{"compound": "marcasite-type ruthenium diarsenide", "system": "(001) in-plane biaxial strain of +3%, no out-of-plane cell relaxation", "method": "r2SCAN", "direction-averaged hole mass mh (harmonic mean) [m0]": 0.977, "strain energy Es [meV atom⁻¹]": 39.61, "average of the two in-plane principal stresses (tension taken as positive) [GPa]": 11.56}
{"compound": "ScInSi₂O₇", "space_group": "C2, no. 5", "method": "PBEsol", "direction-averaged hole mass mh (harmonic mean) [m0]": 2.230}
{"compound": "Al2PAs", "space_group": "R3m", "method": "PBEsol", "direction-averaged hole mass mh (harmonic mean) [m0]": 0.278, "Hill-averaged shear modulus GH [GPa]": 42.48, "VRH Young's modulus [GPa]": 108.1, "elastic constant C11 [GPa]": 144.2, "elastic constant C12 [GPa]": 51.21}
{"compound": "cubic SrZrO3", "space_group": "Pm-3m", "method": "LAK", "remark": "doubtful", "direction-averaged hole mass mh (harmonic mean) [m0]": 1.309}
{"compound": "Pb₂HfSnO₆", "space_group": "P4/mmm, no. 123", "method": "PBE", "direction-averaged hole mass mh (harmonic mean) [m0]": 1.733}
{"compound": "NaLaZr₂O₆", "space_group": "P4/mmm, no. 123", "method": "PBE", "remark": "doubtful", "direction-averaged hole mass mh (harmonic mean) [m0]": 1.723}
{"compound": "HfZr3O8", "space_group": "I-42m", "method": "PBE", "remark": "doubtful", "direction-averaged hole mass mh (harmonic mean) [m0]": 1.545}
{"compound": "Ge₂Sc₂Se₅", "space_group": "P3̄m1, no. 164", "method": "rev-vdW-DF2", "direction-averaged hole mass mh (harmonic mean) [m0]": 0.713}
{"compound": "PbMg2I6", "space_group": "R3m", "system": "-2.4% uniaxial strain along [0001]", "method": "PBE+D3(BJ)", "direction-averaged hole mass mh (harmonic mean) [m0]": 1.082, "strain energy Es [meV atom⁻¹]": 1.397, "uniaxial stress (+ tensile, − compressive) [GPa]": -0.530}
{"compound": "lithium orthotellurate", "space_group": "R3̄, no. 148", "system": "+1.2% isotropic strain within the (0001) plane", "method": "GLLB-SC", "remark": "doubtful", "direction-averaged hole mass mh (harmonic mean) [m0]": 6.585}
{"compound": "YAlN2", "space_group": "P4/mmm", "method": "PBE", "direction-averaged hole mass mh (harmonic mean) [m0]": 0.235}
{"compound": "ordered SnS₁.₂₅Se₀.₇₅", "space_group": "R3m, no. 160", "system": "under uniaxial strain of -2.25% in the [11̄00] direction, other dimensions fixed", "method": "PBEsol", "remark": "doubtful", "direction-averaged hole mass mh (harmonic mean) [m0]": 0.623}
{"compound": "TiSn2Si3O12", "space_group": "P2", "system": "-1% biaxial strain in the (100) plane", "method": "PBEsol", "remark": "doubtful", "direction-averaged hole mass mh (harmonic mean) [m0]": 5.950}
{"compound": "germanium carbide", "space_group": "P3m1, no. 156", "system": "-4.5% isotropic strain within the (0001) plane", "method": "LDA", "direction-averaged hole mass mh (harmonic mean) [m0]": 0.519}
{"compound": "Sr₂ZrSnO₆", "space_group": "P4/m, no. 83", "system": "+1% isotropic strain within the (110) plane", "method": "LDA", "direction-averaged hole mass mh (harmonic mean) [m0]": 1.132}
{"compound": "ZnI2", "space_group": "R-3m", "system": "on the lattice of NiI2", "method": "rev-vdW-DF2", "direction-averaged hole mass mh (harmonic mean) [m0]": 0.598}
{"compound": "rhodochrosite (MnCO3)", "space_group": "R-3c", "system": "-0.5% biaxial strain in the (10-10) plane", "method": "PBE", "remark": "doubtful", "direction-averaged hole mass mh (harmonic mean) [m0]": 3.504}
{"compound": "Si3CO8", "space_group": "C2", "system": "+1.5% biaxial strain in the (001) plane", "method": "PBE+D3", "direction-averaged hole mass mh (harmonic mean) [m0]": 2.163}
{"compound": "SnGeSi10", "space_group": "Cm", "system": "-3% biaxial strain in the (100) plane", "method": "GLLB-SC", "direction-averaged hole mass mh (harmonic mean) [m0]": 0.229}
{"compound": "zinc sulphide", "space_group": "P3m1, no. 156", "system": "under uniaxial strain of -3.6% in the [0001] direction, other dimensions fixed", "method": "PBEsol", "direction-averaged hole mass mh (harmonic mean) [m0]": 0.380, "strain energy Es [meV atom⁻¹]": 12.49, "uniaxial stress (+ tensile, − compressive) [GPa]": -5.555, "measured": "unstrained ZnS (phase not stated): hole mass 0.59 m_e"}
{"compound": "InGa₂AlS₄", "space_group": "P3m1, no. 156", "method": "PBE+D3(BJ)", "direction-averaged hole mass mh (harmonic mean) [m0]": 0.530}
{"compound": "TiSi₂N₄", "space_group": "Pm, no. 6", "system": "at p = 10 GPa", "method": "GFN1-xTB (tight binding)", "remark": "doubtful: it relaxed to a cell whose proportions differ from the given one's by over 8%", "direction-averaged hole mass mh (harmonic mean) [m0]": 1.363}
{"compound": "BiTeI", "system": "sheet", "method": "r2SCAN", "direction-averaged hole mass mh (harmonic mean) [m0]": 0.767, "in-plane ⟨Y2D⟩ [N/m]": 27.89}
{"compound": "Cs₃BrI₂", "space_group": "P4/mmm, no. 123", "system": "(001) in-plane biaxial strain of +1.5%, no out-of-plane cell relaxation", "method": "LDA", "direction-averaged hole mass mh (harmonic mean) [m0]": 1.087, "strain energy Es [meV atom⁻¹]": 2.494, "average of the two in-plane principal stresses (tension taken as positive) [GPa]": 0.626}
{"compound": "ScAl₅N₆", "space_group": "C2/m, no. 12", "system": "under uniaxial strain of +2% in the [010] direction, other dimensions fixed", "method": "PBEsol", "direction-averaged hole mass mh (harmonic mean) [m0]": 0.565, "strain energy Es [meV atom⁻¹]": 5.659, "uniaxial stress (+ tensile, − compressive) [GPa]": 10.22}
{"compound": "YAl₃O₆", "space_group": "R3̄, no. 148", "method": "PBEsol", "remark": "doubtful", "direction-averaged hole mass mh (harmonic mean) [m0]": 1.219}
{"compound": "Li₄ZrCO₆", "space_group": "C2, no. 5", "system": "with the lattice vectors of Li₄TiCO₆", "method": "r2SCAN+rVV10", "remark": "doubtful", "direction-averaged hole mass mh (harmonic mean) [m0]": 1.905}
{"compound": "silicon dioxide", "space_group": "Cc, no. 9", "method": "PBE+D3(BJ)", "remark": "doubtful", "direction-averaged hole mass mh (harmonic mean) [m0]": 2.532}
{"compound": "ordered Ge₀.₃Si₀.₇", "space_group": "Imm2, no. 44", "system": "+1.6% isotropic strain within the (001) plane", "method": "optB86b-vdW", "remark": "doubtful: the gap is so narrow that the bands may be inverted", "direction-averaged hole mass mh (harmonic mean) [m0]": 0.214}
{"compound": "H₄NF phase I", "system": "+0.5% isotropic strain within the (0001) plane", "method": "r2SCAN", "remark": "doubtful", "direction-averaged hole mass mh (harmonic mean) [m0]": 7.202}
{"compound": "SnZnO₂", "space_group": "P3m1, no. 156", "method": "r2SCAN", "remark": "doubtful", "direction-averaged hole mass mh (harmonic mean) [m0]": 0.968}
{"compound": "SnPtS₄", "space_group": "Imma, no. 74", "method": "PBEsol", "direction-averaged hole mass mh (harmonic mean) [m0]": 0.638}